| formula | symmetry | case | theory | remark | computed VBM–CBM gap [eV] |
|---|---|---|---|---|---|
| TaZrSr₂O₆ | Fm3̄m | fixed Ba₂ZrTaO₆ cell | HSE06 hybrid DFT | - | 0.0 |
| CrFe5In2 | I4/mmm | - | r2SCAN meta-GGA | doubtful | 0.0 |
| Si2H7NS | Cc | - | SCAN | - | 3.3 |
| AgYSe₂ | C2/m | - | TASK | - | 2.8 |
| VMoTe₄ | P3̄m1 | -1% (0001) biaxial strain | HSE06 hybrid DFT | - | 0.7 |
| Hf₂CaBa₃Se₈ | P3̄m1 | - | evGW0@r²SCAN | - | 3.3 |
| AuBaP | I4̄m2 | - | AM05+U+SOC | - | 0.0 |
| Sn₃TaTe₈ | P3̄m1 | - | r²SCAN+D3(BJ) | - | 0.0 |
| AlCr₄CuSe₈ | F4̄3m | -2% strain applied along the [110] axis | HSE06 hybrid DFT | - | 0.8 |
| ScInNa₂Se₄ | I4̄ | - | N12-SX | doubtful: it relaxed to a cell whose proportions differ from the given one's by over 8% | 3.1 |
| Lu₂OS₂ | P2₁/c | - | r2SCAN meta-GGA | - | 3.1 |
| Fe2Al3Si | Fd-3m | - | BEEF-vdW | - | 0.0 |
| In₂Sc₂As₃F₃ | C2 | fixed Sc₂In₂P₃F₃ cell | HSE06 hybrid DFT | - | 0.6 |
| RuCo2Ni2Si10 | R3m | -1.2% biaxial strain in the (0001) plane | HSE06 hybrid DFT | - | 0.0 |
| Cu2SnSe2Te | Cmc21 | at 0.5 GPa | TASK | doubtful: so small a gap may close between the k-points | 0.0 |
| ZnCd₃S₄ | R3̄m | at 12 GPa | GW (G0W0@r²SCAN) | - | 1.1 |
| CdGeTeO6 | P312 | - | DFT (PBEsol) | - | 1.8 |
| Ge6Se5Te | C2/m | -3% uniaxial strain along [100] | r2SCAN meta-GGA | - | 0.0 |
| Ca2Mg2SiGe | Pmc21 | - | B3LYP | doubtful | 0.8 |
| SnClF₃ | Cmcm | at 3 GPa | MS0 | - | 2.8 |
| Zn₅MgS₄Te₂ | R3 | - | HSE06 hybrid DFT | - | 2.5 |
| ZnCuAs | P6₃mc | - | HSE06 hybrid DFT | doubtful | 0.3 |
| Al₂Ge₂Te₇ | C2/m | - | HSE06 hybrid DFT | - | 0.0 |
| IAtCl₂ | P1̄ | - | TM | - | 1.0 |